DFT results

At the PBEsol level, the (V_Ni–Tiᵢ) defect complex in Ni₂Al₃ intermetallic [P3̄m1] (in a hole beside the vacant site) (remark: not checked against measurements) shows a formation-energy difference from Ti_Ni of -0.94 eV, a relative formation energy of Ti (most stable site = 0) under extreme Ni-rich conditions, at which a native defect forms at no energy cost of 1.37 eV, a relative formation energy of Ti (most stable site = 0) under extreme Al-rich conditions, at which a native defect forms at no energy cost of 0.46 eV and a defect formation energy relative to the lowest-energy Ti site, with chemical potentials halfway between their extremes of 0.91 eV.